First-principles data

We ran LAK on r2SCAN geometries on an O atom (neighbours Ga at 1.85 Å (which has 4 O), Ga at 1.85 Å (3 O), In at 2.14 Å (5 O); 2.66 Å from the defect) at an O vacancy (charge +1; the missing O was bonded to 1 In, 1 Ga and 1 Zn; nearest metals Zn at 1.9 Å, Ga at 2.0 Å, In at 2.6 Å, Ga at 2.6 Å and In at 2.9 Å) in InGaZnO4 in the amorphous phase (remark: not checked against measurements; a learned potential made the glass; it may ionize in a larger cell; this form is never the stable one in HSE06) and found that its isotropic ¹⁷O hyperfine coupling is -55.5 MHz, its principal ¹⁷O hyperfine value (smallest in size) is -45.5 MHz, its principal ¹⁷O hyperfine value (middle in size) is -45.9 MHz and its principal ¹⁷O hyperfine value (largest in size) is -75.2 MHz.